{"compound": "Rh(C2H4)2(O2C5H7) adsorbed on Al-precovered Rh(211) at 5.6 Al nm⁻²", "system": "1.78 nm² cell, acac: acetylacetonate", "method": "rev-vdW-DF2", "remark": "it may split as it lands", "total net Bader charge summed over the adsorbate atoms [e]": -0.89, "work function shift upon adsorption [eV]": -0.76, "maximum harmonic vibrational wavenumber of the adsorbate [cm⁻¹]": 3115}
{"compound": "Cu(CH3N(CH3)CH2C(CH3)O)(dmap) adsorbed on Al/Cu-terminated θ-CuAl2(101)", "system": "dmap: 1-dimethylamino-2-propoxide", "method": "rev-vdW-DF2", "remark": "a bond is so stretched that an adsorbate may be little more than its pieces", "total net Bader charge summed over the adsorbate atoms [e]": -2.34, "ΔWF on adsorption, 1.88 nm² per adsorbate [eV]": -1.32, "maximum harmonic vibrational wavenumber of the adsorbate [cm⁻¹]": 3128}
{"compound": "HCO* on PF3-precovered Mo(110), 3.6 PF3 nm⁻²", "system": "cell cross-section 1.12 nm^2", "method": "rev-vdW-DF2", "total net Bader charge summed over the adsorbate atoms [e]": -1.10, "work function shift upon adsorption [eV]": 0.14, "maximum harmonic vibrational wavenumber of the adsorbate [cm⁻¹]": 2965}
{"compound": "Al(CH3)3 on Al/Ni-terminated NiAl(110) with 2.4 dmap nm⁻² preadsorbed", "system": "1.64 nm² cell, dmap: 1-dimethylamino-2-propoxide", "method": "rev-vdW-DF2", "remark": "the layer has a lower arrangement that the search missed", "total net Bader charge summed over the adsorbate atoms [e]": 0.00, "work function shift upon adsorption [eV]": 0.05, "maximum harmonic vibrational wavenumber of the adsorbate [cm⁻¹]": 3008}
{"compound": "SiH3CH3 on the CH2CHCH2-modified CoSi2(111) slab (silicon termination, initial CH2CHCH2 surface density 6.3 per nm²)", "system": "cell cross-section 1.12 nm^2", "method": "rev-vdW-DF2", "remark": "the surface itself rearranges; the search may have missed a lower arrangement of the layer", "total net Bader charge summed over the adsorbate atoms [e]": 0.00, "work function shift upon adsorption [eV]": 0.01, "maximum harmonic vibrational wavenumber of the adsorbate [cm⁻¹]": 3027}
{"compound": "BH3 adsorbed on a Ru(10-15) slab already carrying 2.4 Me-amd per nm²", "system": "1.69 nm² cell, Me-amd: N,N'-dimethylacetamidinate", "method": "rev-vdW-DF2", "total net Bader charge summed over the adsorbate atoms [e]": -0.40, "work function shift upon adsorption [eV]": -0.01, "maximum harmonic vibrational wavenumber of the adsorbate [cm⁻¹]": 2024}
{"compound": "TiI4 adsorbed on the H-precovered Si-terminated C54-TiSi2(111) surface (17.6 H/nm²)", "system": "cell cross-section 1.36 nm^2", "method": "rev-vdW-DF2", "remark": "the surface itself rearranges; it may split as it lands; the layer has a lower arrangement that the search missed; the search may have missed a lower arrangement of the layer; may include a further rebuilding of the surface", "total net Bader charge summed over the adsorbate atoms [e]": -0.02, "work function shift upon adsorption [eV]": 0.26, "maximum harmonic vibrational wavenumber of the adsorbate [cm⁻¹]": 305}
{"compound": "Si3H8 adsorbed on Si-terminated TaSi2(10-12) precovered with 7.9 CH3O per nm²", "system": "1.53 nm² cell", "method": "rev-vdW-DF2", "remark": "the surface itself rearranges; the layer rearranges into a lower form than its reference; an adsorbed state may be short-lived; it may split as it lands; the layer has a lower arrangement that the search missed; the search may have missed a lower arrangement of the layer; may include a further rebuilding of the surface", "total net Bader charge summed over the adsorbate atoms [e]": 0.01, "work function shift upon adsorption [eV]": 0.13, "maximum harmonic vibrational wavenumber of the adsorbate [cm⁻¹]": 2167}